Calculated properties

A surface N atom (bonded to 5 Ta, and to Mo of the adsorbate; 0.6 Å below the adsorbate-free surface's top heavy atom) beside reacted MoOCl4 (split into Cl4Mo (on N and Ta) and O (on Ta)) on clean cubic TaN(100) in a distorted geometry (adsorption density 0.65 nm⁻²) was studied in r²SCAN+rVV10 (remark: the thin slab distorts; the surface is metastable, as it has a lower form; other products may be lower), where its shortest N–Ta bond length equals 2.17 angstrom, its largest bonded N–Ta distance equals 2.25 angstrom and its N–Mo bond length to the adsorbate equals 2.19 angstrom.